RPBE ΔSCF on r²SCAN+rVV10 geometries predicts that a Ru atom (bonded to 6 C, and to 4 Mo of the surface) of intact adsorbed RuCp2 on clean Mo(110) surface (adsorbed at an areal density of 0.89/nm²) (remark: not checked against measurements; partly dissociated, with a bond stretched by over 18%; less sure for a transition metal in a compound) has a core-level Ru 3d5/2 binding-energy shift (relative to Ru bonded to 10 C in gaseous RuCp2, after adding the adsorbate-free surface's work function) of -1.45 eV.
r²SCAN ΔSCF on r²SCAN+rVV10 geometries predicts that a Ru atom (bonded to 8 C) of intact adsorbed RuCpEt(CO)2 on bare TiN(100) (coverage 0.86 per nm²) (remark: not checked against measurements; less sure for a transition metal in a compound) has a core-level Ru 3d5/2 binding-energy shift (relative to Ru bonded to 8 C in gaseous RuCpEt(CO)2, after adding the adsorbate-free surface's work function) of -3.40 eV, an initial-state part of the Ru 3d5/2 shift (relative to Ru bonded to 8 C in gaseous RuCpEt(CO)2, after adding the adsorbate-free surface's work function) of -0.88 eV and a final-state (screening) part of the Ru 3d5/2 shift (relative to Ru bonded to 8 C in gaseous RuCpEt(CO)2, after adding the adsorbate-free surface's work function) of -2.52 eV.
RPBE ΔSCF on r²SCAN+rVV10 geometries predicts that a surface Ru atom (bonded to 6 Al and 4 Ru, and to 2 C and Co of the adsorbate; 0.2 Å above the adsorbate-free surface's top heavy atom; one of 2 alike) beside intact adsorbed CoCp2 on clean (110) surface of RuAl (adsorbed at an areal density of 1.00/nm²) (remark: its lab check passed, but had no case like this; partly dissociated, with a bond stretched by over 18%; may be in another magnetic state; at best metastable, as a reacted form is lower) has a Ru 3d5/2 chemical shift referenced to the substrate's own Ru 3d5/2 line of 0.34 eV.
HSE06 ΔSCF on r²SCAN+rVV10 geometries predicts that a Ru atom (in O2Ru; bonded to 2 O, and to Cl of the surface) of reacted RuO4 (split into ClO2Ru (with Cl from the slab, on Si) and 2 × O (on Si)) on Si(111), with one Cl on each top Si atom (coverage 0.87 per nm²) (remark: not checked against measurements; other products may be lower; less sure, as electrons probably drifted into a level that the hole pulls down; less sure for a transition metal in a compound) has a Ru 3d5/2 CLS relative to Ru coordinated to 4 O in an isolated RuO4 molecule of -7.78 eV.